First-principles data

Calculations on hexagonal SrAgAuAl3 [P6_3/mmc, No. 194] with r2SCAN+SOC (remark: doubtful: it includes the strain energy of another functional's geometry) yield a heat of formation of -0.46 eV/atom.

Calculations on tetragonal Hf3VC4 [I4/mmm, No. 139] with r2SCAN+SOC yield a heat of formation of -0.89 eV/atom.

With WC, we obtain for monoclinic Cd2HgZnTe4 [Cm, No. 8] a heat of formation of -0.25 eV/atom.

With GGA-PBEsol, we obtain for orthorhombic BaCaMgTe3 [Cmcm, No. 63] a heat of formation of -1.41 eV/atom.

With HSE, we obtain for Ca2MgCo2 [Immm] (remark: doubtful: the run may have ended in a false, metastable or unconverged electronic or spin state) a heat of formation of 0.10 eV/atom.

With r²SCAN, we obtain for monoclinic In3PS3 [Cm, No. 8] a heat of formation of -0.62 eV/atom.

With HSE06+D3(BJ), we obtain for dehydroxylated pyrophyllite (Al2Si4O11) [P-1] a heat of formation of -2.97 eV/atom.

Calculations on SbInTe3 [P21/m] with vdW-DF-cx (remark: doubtful: it includes the strain energy of another functional's geometry) yield a heat of formation of -0.17 eV/atom.

Calculations on tetragonal HfSn2 [I4/mcm, No. 140] with PET-MAD-S 1.6 (machine-learned potential) yield a heat of formation of -0.14 eV/atom.

With r2SCAN+rVV10, we obtain for GaPSiS [P3m1] a heat of formation of -0.47 eV/atom.

With GGA-PBEsol, we obtain for tetragonal TiNbSn2As2 [P4mm, No. 99] a heat of formation of -0.25 eV/atom.

Calculations on FrPtO2 [Cmcm] with HSE yield a heat of formation of -0.82 eV/atom.

With GGA-PBEsol, we obtain for CdZn3STe3 [R3m] a heat of formation of -0.44 eV/atom.

Calculations on tetragonal IrPt2Sn [P4/mmm, No. 123] with PET-OMat-S (machine-learned potential) yield a heat of formation of -0.22 eV/atom.

Calculations on tetragonal CaAlLaAg [P4mm, No. 99] with PET-OMat-S (machine-learned potential) yield a heat of formation of -0.29 eV/atom.

With r2SCAN+rVV10, we obtain for VPt2S3Se3 [P3m1] a heat of formation of -0.60 eV/atom.